Calculated properties

cubic Al₂Si₂O₇ in Fd3̄m, using the Sc₂Si₂O₇ cell parameters
functional: PBEsol
electron effective mass m*: 0.33 m₀